With rev-vdW-DF2, we obtain for the reaction Rh(C2H4)2(acac)* → Rh(C2H4)2* + acac* on Rh(211) precovered with 7.9 NH per nm² (1.78 nm² cell, acac: acetylacetonate) (remark: this method missed its lab check on clean surfaces' barriers; it binds differently on the clean surface) a change in apparent activation energy relative to the clean surface, both measured from the gas phase of 2.95 eV.
Calculations on the surface reaction SiH2I2* → SiH2I* + I* on CoSi (100), Co/Si-terminated, carrying 1.9 Cp per nm² beforehand (in-plane cell area 1.56 nm²) with RPBE//rev-vdW-DF2 (remark: the barrier may be too high, as the path starts above the reactants' lowest state; the clean surface's cell may differ in width) yield a change in apparent activation energy relative to the clean surface, both measured from the gas phase of 0.61 eV.
With optB88-vdW//rev-vdW-DF2, we obtain for the surface reaction N2H4* → NH2NH* + H* over Ru(10-15) at a Me-amd coverage of 2.4 per nm² (1.69 nm² cell, Me-amd: N,N'-dimethylacetamidinate) (remark: the same calculation in rev-vdW-DF2 missed its lab check on clean surfaces' barriers; the barrier may be too high, as the path starts above the reactants' lowest state; the clean surface's cell may differ in width) a change in apparent activation energy relative to the clean surface, both measured from the gas phase of 0.72 eV.
Calculations on the SiHCl3* → SiHCl2* + Cl* elementary reaction on Si-terminated IrSi ((011) facet, axes b < a < c) with an Si precoverage of 7.6 per nm² (in-plane cell area 1.57 nm²) with rev-vdW-DF2 (remark: this method missed its lab check on clean surfaces' barriers; the clean surface's value is doubtful; the saddle is mainly another motion than the bond's breaking) yield a change in apparent activation energy relative to the clean surface, both measured from the gas phase of 0.27 eV.
With rev-vdW-DF2, we obtain for N2H4(ads) → NH2NH(ads) + H(ads) on Mo(110) at a C6H6 precoverage of 1.1 nm⁻² (in-plane cell area 1.75 nm²) (remark: this method missed its lab check on clean surfaces' barriers; the clean surface's cell may differ in width) a change in apparent activation energy relative to the clean surface, both measured from the gas phase of 0.10 eV.
With rev-vdW-DF2, we obtain for H2(ads) → 2 H(ads) on Ir(111) covered with 7.8 CO nm⁻² (in-plane cell area 1.03 nm²) (remark: this method missed its lab check on clean surfaces' barriers; DFT didn't follow the whole path; the clean surface's value is doubtful) a change in apparent activation energy relative to the clean surface, both measured from the gas phase of 0.11 eV.
Calculations on the reaction SiH3N(CH3)2* → SiH2N(CH3)2* + H* on Si-terminated C54-TiSi2(111) precovered with 8.8 CH3 per nm² (1.36 nm² cell) with RPBE//rev-vdW-DF2 (remark: the barrier may be far too high, as the path may not begin at the reactant's lowest pose; the surface itself rearranges; the layer rearranges into a higher form than its reference, and a lower one may exist; may include a further rebuilding of the surface; it binds differently on the clean surface) yield a change in apparent activation energy relative to the clean surface, both measured from the gas phase of 2.27 eV.
Calculations on Ni(PF3)4* → Ni(PF3)3* + PF3* on I-precovered (3.9 nm⁻²) Ni/Si-terminated NiSi(111) (in-plane cell area 1.54 nm²) with RPBE//rev-vdW-DF2 (remark: the clean surface was searched harder than the layer) yield a change in apparent activation energy relative to the clean surface, both measured from the gas phase of -0.36 eV.
Calculations on the reaction Cu(P(CH3)3)(acac)* → Cu(P(CH3)3)* + acac* on Al-terminated θ-CuAl2(001) precovered with 8.2 O per nm² (1.83 nm² cell, acac: acetylacetonate) with r2SCAN+rVV10//rev-vdW-DF2 (remark: the same calculation in rev-vdW-DF2 missed its lab check on clean surfaces' barriers; the layer has a lower arrangement that the search missed; the saddle has no imaginary mode on a rigid slab; the surface itself rearranges; counts from the reactant's rearranged layer; the search may have missed a lower arrangement of the layer; the saddle is mainly another motion than the bond's breaking; it binds differently on the clean surface; the clean surface's cell may differ in width; the clean surface's value is doubtful) yield a change in apparent activation energy relative to the clean surface, both measured from the gas phase of -0.46 eV.
With RPBE//rev-vdW-DF2, we obtain for the reaction Al(CH3)2Cl* → Al(CH3)Cl* + CH3* on Al/Ni-terminated NiAl(110) precovered with 2.4 dmap per nm² (1.64 nm² cell, dmap: 1-dimethylamino-2-propoxide) (remark: the layer has a lower arrangement that the search missed; the barrier may be too high, as the path starts above the reactants' lowest state; the layer rearranges into a higher form than its reference, and a lower one may exist; the clean surface's cell may differ in width) a change in apparent activation energy relative to the clean surface, both measured from the gas phase of 0.61 eV.
Calculations on the reaction AlH3(N(CH3)3)* → AlH2(N(CH3)3)* + H* on Al-terminated γ-TiAl(110) precovered with 7.3 Br per nm² (in-plane cell area 1.37 nm²) with rev-vdW-DF2 (remark: this method missed its lab check on clean surfaces' barriers; the layer has a lower arrangement that the search missed; the surface itself rearranges; counts from the reactant's rearranged layer; the top may be too high, as its layer is in a higher form than the reactant's; may include a further rebuilding of the surface; it binds differently on the clean surface) yield a change in apparent activation energy relative to the clean surface, both measured from the gas phase of -0.08 eV.
With rev-vdW-DF2, we obtain for the reaction Ni(CH2CHCH2)(Cp)* → Ni(CH2CCH2)(Cp)* + H* on Si-terminated NiSi2(111) precovered with 5.2 I per nm² (1.15 nm² cell) (remark: this method missed its lab check on clean surfaces' barriers; it binds differently on the clean surface; the clean surface's value is doubtful) a change in apparent activation energy relative to the clean surface, both measured from the gas phase of 0.77 eV.